Simulation summary

With rev-vdW-DF2, we obtain for Al(CH₃)₂ coadsorbed with a pre-existing acetylacetonate adlayer (2.5 acac per nm²) on an Al/Sc-terminated Al₃Sc(111) slab (2.03 nm² cell, acac: acetylacetonate) a d_max(Al-C) within the adsorbate of 1.99 angstrom and a C–H bond distance in the adsorbate of 1.10 angstrom.